Calculated properties

1. GeSe glass, reaction Ge-Ge + CH3OH → Ge-OCH3 + H-Ge of one molecule with one Ge-Ge bond, saddle point, typical Ge–Ge bond of 2.47 Å (attacked Ge: 2 Se, 2 Ge, leaving Ge: 2 Se, 2 Ge at 91°, 102°, 151° to the bond): r²SCAN+rVV10 (remark: a learned potential made the glass) Bader charge of the attacked Ge 0.93 e, Bader charge of the leaving Ge 0.59 e, Bader charge of the molecule's O -1.14 e, Bader charge of the transferred H 0.14 e